PET-OMAD-S (machine-learned potential) run on orthorhombic magnesium yttrium telluride (Mg3YTe4) in Cmmm finished: polycrystalline shear modulus in the Voigt-Reuss-Hill approximation = 31.68 GPa, Young's modulus E in the Hill approximation = 78.78 GPa, Hill-averaged Poisson ratio = 0.243, polycrystalline longitudinal sound velocity = 4.223 km s⁻¹, polycrystalline transverse sound velocity = 2.460 km s⁻¹, Debye temperature from elastic constants = 272.0 K
SevenNet-l3i5 (machine-learned potential) run on orthorhombic yttrium indium aluminum nitride (YIn3AlN5) in Imm2 finished: polycrystalline shear modulus in the Voigt-Reuss-Hill approximation = 44.98 GPa, Young's modulus E in the Hill approximation = 121.1 GPa, Hill-averaged Poisson ratio = 0.346, polycrystalline longitudinal sound velocity = 5.766 km s⁻¹, polycrystalline transverse sound velocity = 2.796 km s⁻¹, Debye temperature from elastic constants = 376.7 K
PET-OMat-S (machine-learned potential) run on Ca2RhZnO6 in C2/m finished: polycrystalline shear modulus in the Voigt-Reuss-Hill approximation = 38.86 GPa, Young's modulus E in the Hill approximation = 105.8 GPa, Hill-averaged Poisson ratio = 0.361, polycrystalline longitudinal sound velocity = 6.107 km s⁻¹, polycrystalline transverse sound velocity = 2.847 km s⁻¹, Debye temperature from elastic constants = 417.7 K
PET-OMat-S (machine-learned potential) run on rhombohedral MnGaSbS in R3m (remark: not the ground state) finished: polycrystalline shear modulus in the Voigt-Reuss-Hill approximation = 20.66 GPa, Young's modulus E in the Hill approximation = 54.08 GPa, C11 = 87.77 GPa, C12 = 36.68 GPa, C13 = 24.04 GPa, C33 = 80.45 GPa